First-principles data

Q: What does DFT (PBE) give for SrSiH6 (C2/c)?
A: The magnetization M is 0.00 μB per atom.

Task: estimate the r2SCAN meta-GGA result for RbCaIn2P3 (P42/mmc).
Answer: magnetization M 0.00 μB per atom

Q: What does DFT (PBE) give for B2 Pt1 Ta5 (I4/mcm, tetragonal)?
A: The magnetization M is 0.00 μB per atom.

Q: What does r2SCAN+rVV10 give for Mo2 S5 W1 (Cm, monoclinic)?
A: The magnetization M is 0.00 μB per atom.

Task: estimate the r2SCAN meta-GGA result for Ag2 I6 Te1 (C2, monoclinic).
Answer: magnetization M 0.00 μB per atom

Q: What does r2SCAN+rVV10 give for As1 Cu1 Se4 Zn1 (I4̄, tetragonal)?
A: The magnetization M is 0.00 μB per atom.

Task: estimate the r2SCAN meta-GGA result for Ir2Si (I4/mmm).
Answer: magnetization M 0.00 μB per atom

Q: What does r2SCAN+U give for F6 Mn1 Pd2 (Pbca, orthorhombic)?
A: The magnetization M is 0.00 μB per atom.